DFT results

DFT-r2SCAN gives Mg6Pd2Ga [P-3m1] a formation energy of -0.36 eV/atom.

DFT-r2SCAN predicts that Al3As2GaPSb [#6] (-0.5% (001) biaxial strain) (remark: without LO-TO splitting) has a highest zone-center phonon of 411 cm-1.